[optB86b-vdW] LaTiPt2Ga [I-4m2]: electronic density of states near the Fermi level (within about 0.2 eV) = 0.911 states/eV per atom